DFT results

1. TiHfCN (Pmm2), Bi substituting for Ti (next to 2 C and 4 N), 1 in 8: rev-vdW-DF2 density of states within about 0.4 eV of the Fermi level 0.254 states/eV per atom
2. CdZnO2 (Cmc21), (010) facet, film thickness 6.3 Å: HSEsol computed band gap 1.60 eV
3. Ni2CuGe4 (R-3m), (0001) facet, film thickness 16.2 Å: r2SCAN meta-GGA work function 4.48 eV
4. NiAgCu2 (R3m): EAM (force field) lowest optical phonon at the zone centre (negative if imaginary) 32.07 cm⁻¹
5. Ba2SnGe (Amm2): PBEsol+D3(BJ) (remark: doubtful: it includes the strain energy of another functional's geometry) energy of formation -0.71 eV per atom
6. HfMo2Ga2 (P4/mbm), (100) surface, 10.3 Å film: r2SCAN meta-GGA surface energy 2.67 J/m²
7. Sc3Pd2 (P4/mmm), (110) facet, film thickness 4.6 Å: r2SCAN meta-GGA work function 3.23 eV
8. rubidium hydrosulfide (P21/m), (010) facet, film thickness 5.0 Å: DFT (PBEsol) surface energy 0.19 J/m²
9. CaPb2Te3 (Immm), (010) facet, film thickness 12.8 Å: SevenNet-0 (machine-learned potential) surface energy 0.17 J/m²
10. Cu6InSn (P-6m2), (11-20) surface, 13.6 Å film: r2SCAN meta-GGA mean distance to the nearest neighbour 2.537 Å, distance between the film's outermost nuclei 12.88 Å, shortest distance between two atoms 2.417 Å
11. Pd2AuSi4 (R-3m), Ge_Si (7-fold site), 1/28 substitution: DFT (PBEsol) density of states within about 0.4 eV of the Fermi level 0.308 states/eV per atom
12. Mg2Hf2Ti (I4/mmm), (110) facet, film thickness 4.2 Å: HSE06 hybrid DFT density of states within about 0.2 eV of the Fermi level 0.864 states/eV per atom
13. Cs2N3Br (P4/mbm): MACE-MPA-0 (machine-learned potential) shear modulus (Hill average) 6.03 GPa, Young's modulus (Hill average) 15.70 GPa, elastic constant C11 25.08 GPa, elastic constant C12 14.74 GPa, elastic constant C13 3.99 GPa, elastic constant C33 24.38 GPa
14. Au3SnSb2 (Fmmm): HISS computed band gap 0.00 eV
15. Mn3Ga4 (R-3m), (10-11) facet, film thickness 3.5 Å: PBEsol+DMFT largest lasting moment of a d shell in the paramagnet 3.736 μB, largest instantaneous moment of a d shell 3.833 μB
16. ZnO (P3m1), neutral O vacancy (site 1 of 6), 36-atom cell, O-rich: r2SCAN+D3(BJ)-ATM defect formation energy 4.15 eV